With a mean-field microkinetic model on r2SCAN+rVV10//rev-vdW-DF2 (worse than guessing on published processes), we obtain for thermal ALD of NbSi2 on Si-terminated NbSi2(10-12) from NbH3Cp2, then SiHCl3, then H2 (doses: 10 Pa for 2 s then 100 Pa for 10 s then 100 Pa for 10 s, with 5 s purges) (remark: this model missed its lab check; the model has no sink for the precursor's carbon, so any that stays limits growth; saturation is unsure, as dense layers rebuild the surface; no growth of NbSi2, with solid SiC favoured; that may be false, as this functional puts deposition too far uphill; not yet steady) a net Nb loading per cycle at T = 300 °C of -0.020 atoms/nm² and a net Si loading per cycle at T = 300 °C of -0.041 atoms/nm².